First-principles data

At the r2SCAN level, the H_i–As_Ga center in zinc-blende gallium(III) arsenide (F-43m, cubic) (net spin 1 μB at charge 0 and 0 μB at charge -1) (remark: one charge is never the lowest (negative U); such values missed their lab check) shows a PL band width W(0 K) for hole capture by the -1 state of 0.11 eV.